DFT results

Calculations on In3Al2As3P2 (space group R3m) with HSE yield a calculated smallest valence-to-conduction band gap at the same k-point of 1.303 eV.